Calculated properties

Within HISS, Zn-on-Al substitutional defect near the amorphous Al$_{2}$O$_{3}$/amorphous InGaZnO$_{4}$ heterointerface (at a depth of 0.0 Å in amorphous InGaZnO$_{4}$ from interface 1, 5-fold coordinated by O) (remark: one site in one model; a metastable level in HSE06; involves a charge at which the stack's own anions bond to each other; the same calculation in HSE06 missed its lab check) is found to have a (+1/0) charge transition level above the VBM of amorphous InGaZnO$_{4}$ of 2.50 eV.